{"formula": "trigonal Ni2Al3 intermetallic", "sg": "P-3m1", "case": "manganese diffusion by exchange with a vacancy, on Ni's site, paired with a vacancy of Ni", "xc": "RPBE on r²SCAN geometries", "remark": "the same calculation in r2SCAN missed its lab check; the whole cell distorts, so it may depend on the cell's size", "activation energy of diffusion at a fixed vacancy concentration [eV]": 2.14}
{"formula": "NiAl", "sg": "Pm-3m", "case": "Y migration by the vacancy mechanism, starting from Y on Ni's site and a vacancy of Ni, whose lowest pair has Y moved to Al's site", "xc": "DFT-r2SCAN", "remark": "this method missed its lab check; may not be converged with the cell's size; an upper bound", "activation energy of diffusion at a fixed vacancy concentration [eV]": 2.17}
{"formula": "HfN", "sg": "Fm-3m", "case": "Bi migration by the vacancy mechanism, on N's site, paired with a vacancy of N", "xc": "PBEsol on r²SCAN geometries", "remark": "the same calculation in r2SCAN missed its lab check", "activation energy of diffusion at a fixed vacancy concentration [eV]": 2.83}
{"formula": "hexagonal VN (vanadium nitride)", "sg": "P-6m2", "case": "scandium diffusion by exchange with a vacancy, on V's site, paired with a vacancy of V", "xc": "optB86b-vdW on r²SCAN geometries", "remark": "the same calculation in r2SCAN missed its lab check; a structure wasn't relaxed in its final electronic state", "activation energy of diffusion at a fixed vacancy concentration [eV]": 1.95}
{"formula": "cubic PtAl2 intermetallic", "sg": "Fm-3m", "case": "vanadium diffusion by exchange with a vacancy, on Al's site, paired with a vacancy of Al", "xc": "optB86b-vdW on r²SCAN geometries", "remark": "the same calculation in r2SCAN missed its lab check", "activation energy of diffusion at a fixed vacancy concentration [eV]": 0.94}
{"formula": "hexagonal TaN (tantalum nitride)", "sg": "P-62m", "case": "calcium diffusion by exchange with a vacancy, on Ta's site, paired with a vacancy of Ta", "xc": "DFT-r2SCAN", "remark": "this method missed its lab check; may not be converged with the cell's size", "activation energy of diffusion at a fixed vacancy concentration [eV]": 4.23}
{"formula": "cubic ZrC (zirconium carbide)", "sg": "Fm-3m", "case": "osmium diffusion by exchange with a vacancy, on C's site, paired with a vacancy of C", "xc": "optB86b-vdW on r²SCAN geometries", "remark": "the same calculation in r2SCAN missed its lab check", "activation energy of diffusion at a fixed vacancy concentration [eV]": 1.62}
{"formula": "cubic RhAl intermetallic", "sg": "Pm-3m", "case": "nickel diffusion by exchange with a vacancy, on Rh's site, paired with a vacancy of Rh", "xc": "DFT-r2SCAN", "remark": "this method missed its lab check; an upper bound", "activation energy of diffusion at a fixed vacancy concentration [eV]": 3.45}
{"formula": "hexagonal C2SiTi3", "sg": "P63/mmc", "case": "silver diffusion by exchange with a vacancy, on Si's site, paired with a vacancy of Si", "xc": "DFT-r2SCAN", "remark": "this method missed its lab check", "activation energy of diffusion at a fixed vacancy concentration [eV]": 0.67}
{"formula": "cubic NbC (niobium carbide)", "sg": "Fm-3m", "case": "beryllium diffusion by exchange with a vacancy, on C's site, paired with a vacancy of C", "xc": "DFT-r2SCAN", "remark": "this method missed its lab check; sensitive to the numerical settings", "activation energy of diffusion at a fixed vacancy concentration [eV]": 2.44}
{"formula": "hexagonal NbN (niobium nitride)", "sg": "P-6m2", "case": "indium diffusion by exchange with a vacancy, on N's site, paired with a vacancy of N", "xc": "PBEsol on r²SCAN geometries", "remark": "the same calculation in r2SCAN missed its lab check", "activation energy of diffusion at a fixed vacancy concentration [eV]": 2.41}
{"formula": "Nb4N3", "sg": "I4/mmm", "case": "Ga migration by the vacancy mechanism, on Nb's site, paired with a vacancy of Nb", "xc": "RPBE on r²SCAN geometries", "remark": "the same calculation in r2SCAN missed its lab check", "activation energy of diffusion at a fixed vacancy concentration [eV]": 3.01}
{"formula": "orthorhombic Ni2Si (nickel silicide)", "sg": "Pnma", "case": "silver diffusion by exchange with a vacancy, on Ni's site, paired with a vacancy of Ni, axes b < a < c", "xc": "DFT-r2SCAN", "remark": "this method missed its lab check", "activation energy of diffusion at a fixed vacancy concentration [eV]": 1.06}
{"formula": "tetragonal IrO2 (iridium oxide)", "sg": "P42/mnm", "case": "silver diffusion by exchange with a vacancy, on Ir's site, paired with a vacancy of Ir", "xc": "optB86b-vdW on r²SCAN geometries", "remark": "the same calculation in r2SCAN missed its lab check; a structure wasn't relaxed in its final electronic state", "activation energy of diffusion at a fixed vacancy concentration [eV]": 4.30}
{"formula": "hexagonal WC (tungsten carbide)", "sg": "P-6m2", "case": "indium diffusion by exchange with a vacancy, on W's site, paired with a vacancy of W", "xc": "optB86b-vdW on r²SCAN geometries", "remark": "the same calculation in r2SCAN missed its lab check", "activation energy of diffusion at a fixed vacancy concentration [eV]": 3.27}
{"formula": "orthorhombic TiSi (titanium silicide)", "sg": "Pnma", "case": "gold diffusion by exchange with a vacancy, on Si's site, paired with a vacancy of Si, axes b < c < a", "xc": "optB86b-vdW on r²SCAN geometries", "remark": "the same calculation in r2SCAN missed its lab check", "activation energy of diffusion at a fixed vacancy concentration [eV]": 2.83}
{"formula": "cubic RuAl intermetallic", "sg": "Pm-3m", "case": "gallium diffusion by exchange with a vacancy, on Al's site, paired with a vacancy of Al", "xc": "PBEsol on r²SCAN geometries", "remark": "the same calculation in r2SCAN missed its lab check; a structure wasn't relaxed in its final electronic state; an upper bound; the vacancy wasn't relaxed in its final electronic state", "activation energy of diffusion at a fixed vacancy concentration [eV]": 3.11}
{"formula": "cubic RuSi (ruthenium silicide)", "sg": "Pm-3m", "case": "nickel diffusion by exchange with a vacancy, on Si's site, paired with a vacancy of Si", "xc": "PBEsol on r²SCAN geometries", "remark": "the same calculation in r2SCAN missed its lab check; may not be converged with the cell's size", "activation energy of diffusion at a fixed vacancy concentration [eV]": 3.14}
{"formula": "cubic Mo3Al intermetallic", "sg": "Pm-3n", "case": "antimony diffusion by exchange with a vacancy, starting from Sb on Mo's site and a vacancy of Mo, whose lowest pair has Sb moved to Al's site", "xc": "optB86b-vdW on r²SCAN geometries", "remark": "the same calculation in r2SCAN missed its lab check; an upper bound", "activation energy of diffusion at a fixed vacancy concentration [eV]": 1.90}
{"formula": "MoP", "sg": "P-6m2", "case": "Rh migration by the vacancy mechanism, on Mo's site, paired with a vacancy of Mo", "xc": "DFT-r2SCAN", "remark": "this method missed its lab check", "activation energy of diffusion at a fixed vacancy concentration [eV]": 3.57}
{"formula": "cubic Mo3Si (molybdenum silicide)", "sg": "Pm-3n", "case": "potassium diffusion by exchange with a vacancy, on Mo's site, paired with a vacancy of Mo", "xc": "PBEsol on r²SCAN geometries", "remark": "the same calculation in r2SCAN missed its lab check", "activation energy of diffusion at a fixed vacancy concentration [eV]": 2.10}
{"formula": "hexagonal Ti2AlC (titanium aluminum carbide)", "sg": "P63/mmc", "case": "gold diffusion by exchange with a vacancy, on Al's site, paired with a vacancy of Al", "xc": "RPBE on r²SCAN geometries", "remark": "the same calculation in r2SCAN missed its lab check", "activation energy of diffusion at a fixed vacancy concentration [eV]": 0.67}
{"formula": "orthorhombic IrSi (iridium silicide)", "sg": "Pnma", "case": "gold diffusion by exchange with a vacancy, on Ir's site, paired with a vacancy of Ir, axes b < a < c", "xc": "DFT-r2SCAN", "remark": "this method missed its lab check; an upper bound", "activation energy of diffusion at a fixed vacancy concentration [eV]": 3.14}
{"formula": "hexagonal NbSi2 (niobium silicide)", "sg": "P6222", "case": "platinum diffusion by exchange with a vacancy, on Si's site, paired with a vacancy of Si", "xc": "RPBE on r²SCAN geometries", "remark": "the same calculation in r2SCAN missed its lab check", "activation energy of diffusion at a fixed vacancy concentration [eV]": 0.53}
{"formula": "NiSi", "sg": "Pnma", "case": "Ca migration by the vacancy mechanism, on Si's site, paired with a vacancy of Si, axes b < a < c", "xc": "optB86b-vdW on r²SCAN geometries", "remark": "the same calculation in r2SCAN missed its lab check; an upper bound", "activation energy of diffusion at a fixed vacancy concentration [eV]": 0.81}
{"formula": "tetragonal NbAl3 intermetallic", "sg": "I4/mmm", "case": "cadmium diffusion by exchange with a vacancy, on Al's site, paired with a vacancy of Al", "xc": "RPBE on r²SCAN geometries", "remark": "the same calculation in r2SCAN missed its lab check", "activation energy of diffusion at a fixed vacancy concentration [eV]": 0.92}
{"formula": "cubic ScAl intermetallic", "sg": "Pm-3m", "case": "cadmium diffusion by exchange with a vacancy, on Sc's site, paired with a vacancy of Sc", "xc": "RPBE on r²SCAN geometries", "remark": "the same calculation in r2SCAN missed its lab check; the whole cell distorts, so it may depend on the cell's size; an upper bound", "activation energy of diffusion at a fixed vacancy concentration [eV]": 1.19}
{"formula": "orthorhombic RhSi (rhodium silicide)", "sg": "Pnma", "case": "niobium diffusion by exchange with a vacancy, on Rh's site, paired with a vacancy of Rh, axes b < a < c", "xc": "PBEsol on r²SCAN geometries", "remark": "the same calculation in r2SCAN missed its lab check; may not be converged with the cell's size; an upper bound", "activation energy of diffusion at a fixed vacancy concentration [eV]": 2.43}
{"formula": "cubic ZrN (zirconium nitride)", "sg": "Fm-3m", "case": "calcium diffusion by exchange with a vacancy, on Zr's site, paired with a vacancy of Zr", "xc": "PBEsol on r²SCAN geometries", "remark": "the same calculation in r2SCAN missed its lab check", "activation energy of diffusion at a fixed vacancy concentration [eV]": 4.59}
{"formula": "cubic OsAl intermetallic", "sg": "Pm-3m", "case": "cadmium diffusion by exchange with a vacancy, on Os's site, paired with a vacancy of Os", "xc": "PBEsol on r²SCAN geometries", "remark": "the same calculation in r2SCAN missed its lab check; an upper bound", "activation energy of diffusion at a fixed vacancy concentration [eV]": 2.88}
{"formula": "hexagonal HfB2 (hafnium boride)", "sg": "P6/mmm", "case": "yttrium diffusion by exchange with a vacancy, on Hf's site, paired with a vacancy of Hf", "xc": "RPBE on r²SCAN geometries", "remark": "the same calculation in r2SCAN missed its lab check; may not be converged with the cell's size", "activation energy of diffusion at a fixed vacancy concentration [eV]": 6.41}
{"formula": "CoSi2", "sg": "Fm-3m", "case": "Cr migration by the vacancy mechanism, on Co's site, paired with a vacancy of Co", "xc": "RPBE on r²SCAN geometries", "remark": "the same calculation in r2SCAN missed its lab check; an upper bound", "activation energy of diffusion at a fixed vacancy concentration [eV]": 1.27}